DFT results

amorphous SiO2 film surface with an areal OH density of 4.1/nm², reaction O-H* + SiHCl3 → O-SiCl3* + H2, 1.45 nm² surface unit cell, gas-phase pressure of 10 Pa; transition-state theory on r2SCAN+rVV10 (remark: this method missed its lab check on sticking probabilities; one patch of a glass that a learned potential made; the slab has a lower form; with estimated vibrations); log₁₀ of the net reaction rate per surface site (s⁻¹) at 150 °C, side reactions ignored: -8.8; log₁₀ of the net reaction rate per surface site (s⁻¹) at 250 °C, side reactions ignored: -7.4; log₁₀ of the net reaction rate per surface site (s⁻¹) at 350 °C, side reactions ignored: -6.5; log₁₀ of the net reaction rate per surface site (s⁻¹) at 450 °C, side reactions ignored: -5.8